{"formula": "K2CaV4O12", "sg": "P4/mmm", "xc": "r2SCAN", "net moment [μB per atom]": 0.0}